Task: estimate the r2SCAN meta-GGA result for ZnSO₄ (space group F-43m).
Answer: NLO coefficient d_powder 0.04 pm/V, largest second-harmonic generation d coefficient for all-parallel polarisations 0.06 pm/V, refractive index 1.412 and Miller δ 0.045 pm/V
As measured, ZnSO4 (zinkosite, Pnma) has a refractive index of 1.7 (at 589 nm).

Task: estimate the r2SCAN meta-GGA result for nickel platinum silicide (NiPt₃Si₄) (space group P2₁/m) (at 300 K) (remark: metallic, and in good metals electrons carry most of the heat; the lattice part leaves out scattering by electrons, so may be too high).
Answer: electronic thermal conductivity κe at 300 K estimated using the Wiedemann-Franz law 32 W/m·K, lattice contribution to the thermal conductivity 4.3 W/m·K, isotopically pure lattice thermal conductivity 4.4 W/m·K, lattice thermal conductivity at a grain size of 100 nm 3.0 W/m·K, thermal diffusivity of the lattice 1.7 mm²/s, volumetric specific heat at constant volume 2.60 MJ/(m³ K) and heat-capacity-weighted anharmonic linewidth (% of frequency) 1.9

Task: estimate the r2SCAN meta-GGA result for Ag₂AlAsSe₄ (space group I-4).
Answer: NLO coefficient d_powder 46.8 pm/V, largest second-harmonic generation d coefficient for all-parallel polarisations 64.0 pm/V and Miller δ 0.092 pm/V

Task: estimate the r2SCAN meta-GGA result for B2 ScCu.
Answer: room-temperature resistivity 23.0 μΩ-cm

Task: estimate the HSE06 with spin–orbit coupling result for mobile holes (h⁺) in barium bismuth oxide (Ba₅Bi₂O₂) (space group C2/m).
Answer: maximum power factor per unit relaxation time (PF/τ) at 300 K 13 ×10¹⁰ W/(m K² s), maximum power factor per unit relaxation time (PF/τ) at 600 K 19 ×10¹⁰ W/(m K² s) and maximum power factor per unit relaxation time (PF/τ) at 900 K 19 ×10¹⁰ W/(m K² s)

Q: What does r2SCAN+U give for calcium nickel oxide (CaNi₂O₄) (space group P2/c) (at 300 K)?
A: The a-axis phonon thermal conductivity κph is 6.9 W/m·K, the phonon thermal conductivity along b is 9.7 W/m·K and the κph ∥ c is 6.3 W/m·K.

Q: What does r2SCAN+rVV10 give for barium manganese uranium sulfide (Ba₃MnUS₆) (space group R-3c) (at 600 K)?
A: The lattice contribution to the thermal conductivity is 1.1 W/m·K, the isotopically pure lattice thermal conductivity is 1.1 W/m·K, the lattice thermal conductivity at a grain size of 100 nm is 0.89 W/m·K, the thermal diffusivity of the lattice is 0.69 mm²/s, the volumetric specific heat at constant volume is 1.57 MJ/(m³ K) and the heat-capacity-weighted anharmonic linewidth (% of frequency) is 6.2.

Task: estimate the r2SCAN meta-GGA result for melilite-type Na₂LiBe₂F₇ (remark: signs depend on the cell's orientation).
Answer: r41 (electronic contribution) -0.02 pm/V and r63 (electronic contribution) -0.02 pm/V

Q: What does r2SCAN with spin–orbit coupling give for electrons in MnAlSi (space group Pnma) (remark: The undoped crystal's own electrons and holes change the coefficient by 10 μV/K or more up to 10¹⁸ per cm³ at 600 K and up to 10¹⁹ at 900 K, and the second set's often at heavier doping and lower temperature too. Those values hang on the gap, and on giving electrons and holes the same relaxation time)?
A: The S at carrier concentration 1e+18 cm⁻³ and T = 600 K is -729 μV K⁻¹, the S at carrier concentration 1e+19 cm⁻³ and T = 600 K is -582 μV K⁻¹, the S at carrier concentration 1e+20 cm⁻³ and T = 600 K is -385 μV K⁻¹ and the S at carrier concentration 1e+21 cm⁻³ and T = 600 K is -196 μV K⁻¹.

Q: What does r2SCAN meta-GGA give for molybdenum nitride (MoN₂) (space group P-6m2) (at 300 K)?
A: The lattice contribution to the thermal conductivity is 160 W/m·K, the isotopically pure lattice thermal conductivity is 210 W/m·K, the lattice thermal conductivity at a grain size of 100 nm is 47 W/m·K, the thermal diffusivity of the lattice is 59 mm²/s, the volumetric specific heat at constant volume is 2.62 MJ/(m³ K) and the heat-capacity-weighted anharmonic linewidth (% of frequency) is 0.20.

Q: What does r2SCAN with spin–orbit coupling give for mobile holes (h⁺) in indium tin telluride (In₂SnTe₄) (space group I-4) (remark: The undoped crystal's own electrons and holes change the coefficient by 10 μV/K or more up to 10¹⁹ per cm³ at 600 K and up to 10¹⁹ at 900 K, and the second set's often at heavier doping and lower temperature too. Those values, of which some even have their sign reversed, hang on the gap, and on giving electrons and holes the same relaxation time. r2SCAN usually makes a gap too narrow. HSE06 gives these bands a gap of 0.66 eV)?
A: The S at carrier concentration 1e+18 cm⁻³ and T = 300 K is 576 μV K⁻¹, the S at carrier concentration 1e+19 cm⁻³ and T = 300 K is 379 μV K⁻¹, the S at carrier concentration 1e+20 cm⁻³ and T = 300 K is 192 μV K⁻¹ and the S at carrier concentration 1e+21 cm⁻³ and T = 300 K is 58 μV K⁻¹.

Q: What does r2SCAN with spin–orbit coupling give for electrons as charge carriers in BiCuOS (space group P4/nmm) (remark: The undoped crystal's own electrons and holes change the coefficient by 10 μV/K or more up to 10¹⁹ per cm³ at 600 K and up to 10¹⁹ at 900 K, and the second set's often at heavier doping and lower temperature too. Those values hang on the gap, and on giving electrons and holes the same relaxation time. r2SCAN usually makes a gap too narrow. HSE06 gives these bands a gap of 0.97 eV)?
A: The maximum power factor per unit relaxation time (PF/τ) at 300 K is 8.1 ×10¹⁰ W/(m K² s), the maximum power factor per unit relaxation time (PF/τ) at 600 K is 28 ×10¹⁰ W/(m K² s) and the maximum power factor per unit relaxation time (PF/τ) at 900 K is 50 ×10¹⁰ W/(m K² s).